DFT results

[r²SCAN] asymmetric 33.6° grain boundary (-2 -13 5)/(-3 -3 2) (Σ33) in fcc Cu: circumradius of the largest empty Delaunay sphere through the nuclei = 1.97 angstrom
[r²SCAN-D4//rev-vdW-DF2] solid Cu(C10H19N2)2 (C10H19N2 has SMILES C[N-]C(C)=CC(C)=NCC(C)C), molecular crystal, sp. gr. C2/c, Z(primitive) = 2 (remark: the same calculation in rev-vdW-DF2 missed its lab check on differences between like compounds): static sublimation energy without vibrational contributions = 124.1 kJ mol⁻¹, enthalpy of sublimation at 298 K, estimated as the static sublimation energy minus 2RT = 119.1 kJ mol⁻¹, D4 vdW part of the vibrationless sublimation energy = 85.4 kJ mol⁻¹
[HSE06 + one-dimensional multiphonon theory] InGaZnO4 (space group P2/m), fluorine at an interstitial site, cation-ordered structure, total magnetic moment 2 μB for q = +1 and 1 μB for q = 0, metastable configuration at q = 0 (remark: the same atoms are lower as another defect; the carrier changes its orbital on the way; from an extrapolated curve; other routes probably dominate; such values missed their lab check badly, and real capture can be far faster): electron capture cross section by direct multiphonon emission at 300 K for the defect in charge state +1 = 4.7e-18 cm², electron capture cross section by direct multiphonon emission at 150 K for the defect in charge state +1 = 9e-19 cm², electron capture cross section by direct multiphonon emission at 450 K for the defect in charge state +1 = 1.3e-17 cm², electron capture coefficient C_n at 300 K by direct multiphonon capture, initial charge state +1 = 1.1e-10 cm³/s, local Arrhenius activation energy of the electron-capture cross-section σ_n at about 300 K, trap charge +1 before capture = 0.07 eV
[HSE06 (partly with r²SCAN force constants) + T-matrix] beta-SiC, magnesium dopant on a carbon site, q = +4, Mg displaced from the lattice site on relaxation, similar to a vacancy–interstitial complex (remark: not checked against measurements; the defect's scattering is probably a little low; a weak resonance can come from the cell's size; from a small supercell, whose images affect the defect strongly): resonance frequency for phonon scattering = 4.2 THz
[TASK] interstitial H near the SiO2/Si0.75Ge0.25(001) interface, with Si0.75Ge0.25 strained to match Si, 1.9 Å from interface 2 in a-SiO2, bonded to 1 O for q = +1 and to 1 Si for q = -1 (remark: one site in one model; a lower state of another sort isn't counted; the H stays a proton, with its electrons on the stack's own atoms; its depth differs with its charge; the same calculation in HSE06 missed its lab check): U_eff (q = 0) = -0.22 eV
[r²SCAN+rVV10] silanol-terminated SiO2 (α-cristobalite, (101) face) with 4.9 single ≡Si–OH sites per nm², O atom (in Cl3H2HfO3Ti; bonded to H, Hf and Ti) of the adsorbed product of the step Hf-O-H* + TiCl4 → Hf-O-TiCl3* + HCl (earlier: HfCl4 binds at O-H and loses Cl as HCl, then H2O replaces the grafted group's Cl with OH, releasing HCl (three times)), coverage = 0.61/nm2 (remark: the product may have lower forms): oxygen–hydrogen bond length = 0.96 angstrom, oxygen–hafnium bond length = 2.04 angstrom, oxygen–titanium bond length = 2.15 angstrom, vertical offset Δz from the highest non-H atom of the pre-adsorption surface = 2.5 angstrom
[HSE06] m-HfO2, tungsten dopant on a hafnium site, charge 0, spin 1, about C1 symmetry, nucleus: W with 7 O at 2.02 to 2.19 Å, part of the defect and with the most spin (remark: transition-metal guests' couplings missed their lab check; the orbital term is left out, and may be large; the isotropic part lacks core polarization; in a test radical the isotropic part was over 25% off the all-electron value): ¹⁸³W anisotropic HFCC (A∥ − A_iso)/2 = 9.77 MHz
[r²SCAN] SrHg2 (space group Imma), crystal structure from r²SCAN, cell edges a, b, c in order of increasing length: ρλ along the a axis at constant λ = 18.5 ×10⁻¹⁶ Ω m², resistivity–mean free path product for transport along b, constant-λ approximation = 17.4 ×10⁻¹⁶ Ω m², ρ₀λ product along c (constant mean free path approximation) = 19.5 ×10⁻¹⁶ Ω m², resistivity scaling figure of merit ρλ (constant-λ approximation, from orientation-averaged σ) = 18.4 ×10⁻¹⁶ Ω m²
[harmonic free energies on rev-vdW-DF2] NH3(ads) on Ni(111), slab area 0.85 × 10⁻¹⁴ cm² per cell (remark: not checked against measurements; rough, and ignores reactions): equilibrium coverage at 200 °C and 10 Pa NH3 = 0.0 per nm², equilibrium coverage at 300 °C and 10 Pa NH3 = 0.0 per nm², equilibrium coverage at 400 °C and 10 Pa NH3 = 0.0 per nm²
[RPBE at r²SCAN's lattice] β-Si3N4 (space group P63/m), complex formed by oxygen at an interstitial site and a carbon dopant on a silicon site, charge -2, C1 symmetry, local vibrational mode: the highest of 2 found about its light atoms, shared by the defect's O and C (remark: further local modes may be missing): ν_harm = 1595 cm^-1
[transition-state theory with Eckart tunneling on ωB97M-V//ωB97X-D3(BJ)] the gas-phase abstraction SiHCl3 + SiCl3 → SiHCl2 + SiCl4: base-10 logarithm of the high-pressure-limit probability of reaction per collision at 100 °C = -14.9, base-10 logarithm of the high-pressure-limit probability of reaction per collision at 200 °C = -12.7, base-10 logarithm of the high-pressure-limit probability of reaction per collision at 300 °C = -11.3, base-10 logarithm of the high-pressure-limit probability of reaction per collision at 400 °C = -10.3
[HSE06-D3(BJ)//r²SCAN+rVV10] LaF3(0001) slab, reaction La(NH3)2* + 3 F* → La vacancy + LaF3(NH3)2(g) at a top La atom (originally bonded to 9 F), periodic surface cell, 1.33 nm² in area (remark: not checked against measurements; a state may be metastable): energy cost of releasing the etch product from the surface into the gas phase = 5.12 eV
[RPBE//rev-vdW-DF2] elementary step H2(ads) + Cl(ads) → HCl(ads) + H(ads) on Ir(111) (remark: only an estimate, as no saddle converged): E_a relative to separately adsorbed reactants = 0.28 eV
[PBE0-D3(BJ)//ωB97X-D3(BJ)] ion-pair production in the gas phase (e + MgH2 → MgH⁺ + H⁻ + e) (remark: not checked against measurements): thermochemical threshold at 0 K = 9.27 eV
[r²SCAN with semicore states] am-In2O3, In atom (bonded to 6 O at 2.12 to 2.25 Å), quenched, defect-free, sample ID 1 (remark: such values missed their lab check, which had only other elements; a learned potential made the glass; the sign means little, as η is near 1): ¹¹⁵In C_Q = 139 MHz
[PBE0-D3(BJ)//ωB97X-D3(BJ)] gas-phase dissociative ionization e⁻ + Ta(allyl)Cl4 → TaCl4 + allyl⁺ + 2 e⁻ (remark: not checked against measurements): thermochemical threshold at 0 K = 10.03 eV
[ωB97M-V//ωB97X-D3(BJ)] gas-phase dissociation Rh(allyl)(CO)⁺ → Rh(CO) + allyl⁺ (remark: not checked against measurements; unsure, as CCSD(T) disagrees): dissociation energy D_0 = 3.46 eV
[ωB97M-V without VV10//ωB97X-D3(BJ)] gaseous AlMe(NH2), name: amido(methyl)aluminium: permanent dipole moment = 0.58 D
[optB88-vdW//rev-vdW-DF2] the reaction CuCl* → Cu* + Cl* on Al-terminated θ-CuAl2(001) precovered with 6.8 CH3 per nm², 1.46 nm² cell (remark: the same calculation in rev-vdW-DF2 missed its lab check on clean surfaces' barriers; the surface itself rearranges; the layer rearranges into a higher form than its reference, and a lower one may exist; an adsorbed atom has sunk below the surface; the saddle has no imaginary mode on a rigid slab): reverse E_a relative to isolated adsorbed products = 0.98 eV
[HSE06 on r²SCAN geometries] a-InGaZnO (In:Ga:Zn = 3:1:1), Ga atom (with a share of the trapped electrons; neighbours O at 1.87, 1.94 and 2.11 Å; nearest metal Zn at 2.33 Å; 1.09 Å from the defect) at an O vacancy holding one H (charge -1; as H on metal; the missing O was bonded to 2 In and 1 Zn; nearest metals Ga at 1.1 Å, Zn at 1.8 Å, Zn at 2.0 Å, In at 3.3 Å and Zn at 3.4 Å) (remark: such values missed their lab check; a learned potential made the glass; it may ionize in a larger cell; metals trap two of the electrons, and in HSE06 such forms are almost never as stable as charge +1; the sign means little, as η is near 1): ⁷¹Ga C_Q = 36.6 MHz, asymmetry η_Q of the quadrupole coupling tensor = 0.97
[PBEsol] ZrO2 in space group Pca2₁ (No. 29), film orientation (111), biaxial strain 0%, switching mode uniform, path via tetragonal (remark: the same calculation in r2SCAN+rVV10 missed its lab check; real films switch at far lower fields): ideal coercive field from the steepest point of the switching energy profile, forward = 10.8 MV/cm, homogeneous-switching coercive field from the path's steepest slope, backward = 10.8 MV/cm
[ωB97M-V//ωB97X-D3(BJ)] vapor-phase conversion of Mo(CO)5 into Mo(C2H5)I(CO)5 via CH3CH2I oxidative addition: ratio of the Eckart tunneling-corrected to the uncorrected rate constant for the highest TS at 100 °C = 1.1, ratio of the Eckart tunneling-corrected to the uncorrected rate constant for the highest TS at 200 °C = 1.1, ratio of the Eckart tunneling-corrected to the uncorrected rate constant for the highest TS at 300 °C = 1, ratio of the Eckart tunneling-corrected to the uncorrected rate constant for the highest TS at 400 °C = 1
[LAK on r²SCAN geometries] amorphous Ga-Zn oxide (Ga:Zn = 1:5), Zn atom (bonded to 4 O; 3.73 Å from the defect) at an O vacancy holding one H (charge -1; as H on metal; the missing O was bonded to 4 Zn; nearest metals Zn at 1.4 Å, Zn at 1.6 Å, Zn at 1.8 Å, Zn at 2.2 Å and Zn at 3.6 Å) (remark: such values missed their lab check; a learned potential made the glass; metals trap two of the electrons, and in HSE06 such forms are almost never as stable as charge +1): ⁶⁷Zn NMR quadrupolar coupling parameter C_Q = 19.6 MHz
[r²SCAN] PtHg4 (space group Im-3m), r²SCAN geometry: average Fermi velocity = 7.39 ×10⁵ m/s